Ag2MgZrO4 (P2/m) by r2SCAN meta-GGA => magnetic moment 0.00 μ_B/atom
FrMoO3F (P41) by r²SCAN+rVV10 => magnetic moment 0.00 μ_B/atom
NiZrN2 (R-3m) by r2SCAN meta-GGA => magnetic moment 0.00 μ_B/atom
Ba3Sr4Gd3Lu3NiTe12 (R3) by r2SCAN meta-GGA (remark: the magnetic order is undecided) => magnetic moment 0.27 μ_B/atom
Ni2PdF6 (P42/mnm) by HSE06 hybrid DFT => magnetic moment 0.00 μ_B/atom
Fe11CuAl22 (P4mm) by r2SCAN meta-GGA => magnetic moment 0.00 μ_B/atom
Ni2TiS4 (C2/m) by r2SCAN meta-GGA => magnetic moment 0.00 μ_B/atom
LaMoN3 (R3c) by r2SCAN meta-GGA => magnetic moment 0.00 μ_B/atom
Nb12CrGa5C6 (P-62m) by r2SCAN meta-GGA => magnetic moment 0.00 μ_B/atom
Fe3Al8 (C2/c) by r2SCAN meta-GGA => magnetic moment 0.00 μ_B/atom
GeTeSe4 (P21/c) by r²SCAN+rVV10 => magnetic moment 0.00 μ_B/atom
ZrRu2O7 (P2/c) by r²SCAN+rVV10 => magnetic moment 0.00 μ_B/atom
MgMn2F6 (P42/mnm) by r²SCAN+U => magnetic moment 0.00 μ_B/atom
BaZrWN4 (C2/m) by r2SCAN meta-GGA => magnetic moment 0.00 μ_B/atom
Ni5Pd4 (I4/mmm) by r2SCAN meta-GGA => magnetic moment 0.61 μ_B/atom
MgCo2Sn (Fm-3m) by r2SCAN meta-GGA => magnetic moment 0.00 μ_B/atom
Sn2GeO6 (Pnma) by r²SCAN+rVV10 => magnetic moment 0.00 μ_B/atom
AgScIr2O6 (P-1) by r2SCAN meta-GGA => magnetic moment 0.00 μ_B/atom
AgSbTe3 (R3m) by r²SCAN+rVV10 => magnetic moment 0.00 μ_B/atom
BeSi2Sb2 (F222) by r²SCAN+rVV10 => magnetic moment 0.00 μ_B/atom
Zn2Ni2O3(O2) (P63/mmc) by r²SCAN+U => magnetic moment 0.00 μ_B/atom
BaY3InSi2 (Pmc21) by r2SCAN meta-GGA (remark: the magnetic order is undecided) => magnetic moment 0.08 μ_B/atom
CrAgAl2 (Fm-3m) by r2SCAN meta-GGA => magnetic moment 0.96 μ_B/atom
FrFe2Cl7 (Pnma) by r²SCAN+U => magnetic moment 0.00 μ_B/atom